Calculated properties

We ran hybrid DFT (HSE06) on B5Br2Cu10In5Se18 (P1, triclinic) (intermediate pair configuration) and found that its calculated widest gap in the density of states around EF is 1.351 eV and its calculated HOMO-LUMO energy gap ΔEHL is 1.351 eV.